When ordered Ca3Mg0.5Zn0.5 in I4/mmm, No. 139 is calculated with r²SCAN, the free-carrier plasma energy without interband screening is 4.13 eV, the minimum unscreened plasma energy over polarizations is 4.04 eV, the lowest plasmon excitation energy is 9.28 eV, the plasmonic figure of merit −ε′/ε″ at 633 nm is 1.9, the solar-weighted absorptance of an optically thick sample is 27 % and the visible light transmittance of a 10 nm film is 60 %. We ran r²SCAN on Ca4Mg3Al in P4/mmm and found that its free-carrier plasma energy without interband screening is 4.92 eV, its minimum unscreened plasma energy over polarizations is 4.49 eV, its lowest plasmon excitation energy is 10.38 eV, its plasmonic figure of merit −ε′/ε″ at 633 nm is 0.63, its solar-weighted absorptance of an optically thick sample is 32 % and its visible light transmittance of a 10 nm film is 38 %.